DFT results

With PBEsol, we obtain for triclinic Si₄AsN₃O₂ in P1 (P1 order with 42% unlike pairs) an energy relative to the P1 order with 54% unlike pairs of -22.78 meV/atom.